At the DFT-HSE06 level, tetragonal YSbOS₂ in P4/nmm shows a calculated direct gap E_g^dir of 0.20 eV and a calculated energy gap including spin-orbit interaction of 0.09 eV.
At the r2SCAN+rVV10 level, orthorhombic LiB₆C in Amm2 shows a modulus of rigidity of 194 GPa and a Young's modulus of 442 GPa.
At the DD-r2SCANH with spin-orbit coupling level, monoclinic GeTeS in P2₁/c shows a calculated E_gap of 1.6 eV.
At the DFT-r2SCAN level, monoclinic Ni₂Na₃SbO₆ in C2/m shows a total magnetic moment per atom of 0.0 μB per atom.
According to DD-r2SCANH with spin-orbit coupling, hexagonal Bi₂Si₃O₉ in P6₃/m has a DD-r²SCANH direct–fundamental gap difference E_g,dir − E_g of 0.00 eV.
According to r2SCANh, MgGeP2 in I-42d has a volume per atom of 22 Å³/atom.
At the DFT-r2SCAN level, Na in an interstitial position (Naᵢ) in rhombohedral ordered Cd₀.₈Zn₀.₂O in R3m (remark: may include the filling of a band, with the framework broken) shows an interstitial sodium binding energy of 1.41 eV.
At the DFT-HSE06 level, Y3AlN2 in P63/mmc shows a calculated E_gap of 0.0 eV.
According to r2SCAN+rVV10, the (001) surface of Si4TeSe3 in Pmn21 has an electron affinity (semilocal DFT) of 4.22 eV and an ionization potential (semilocal DFT) of 4.37 eV.
According to DFT-r2SCAN, S in an interstitial position (Sᵢ) in orthorhombic Ni₃B (trinickel boride) in Pnma (remark: with one B atom pushed out of its site, with the framework broken) has an interstitial sulfur binding energy of -0.83 eV.
According to DFT-r2SCAN, cubic AgCu₇ in Fm3̄m has a ΔE_f of 0.1 eV/atom.
At the the study of doping limits (r2SCAN+rVV10, against HSE06's band edges) level, orthorhombic ordered MgTe₀.₇₅S₀.₂₅ in Pmm2 shows a depth of the n-type pinning level below the bottom of the conduction band of -0.47 eV, a p-type Fermi-level pinning energy above the valence-band maximum of 0.14 eV and a max(n-type doping limit below CBM, p-type doping limit above VBM) of 0.14 eV.
According to r2SCAN+rVV10, rhombohedral In₂Pd₄Mg₃ in R3̄m has a density ρ of 7.58 g/cm³, a cohesion energy of 3.78 eV/atom and a density of states at the Fermi level of 0.268 per eV per atom.
At the DFT-r2SCAN level, triclinic Bi(N₃)₃ (bismuth(III) azide) in P1̄ shows an ion-clamped dielectric constant (r²SCAN) of 4.35.
According to r2SCAN+rVV10, tetragonal AlZn₂LiSe₄ in I4̄2m has a total magnetic moment per atom of 0.0 μB per atom.
According to r2SCAN+rVV10, TlAs in P63mc has a density ρ of 7.67 g/cm³, an energy above the convex hull of competing phases of 124 meV per atom, a cohesion energy of 2.61 eV/atom and a density of states at the Fermi level of 0.02 per eV per atom.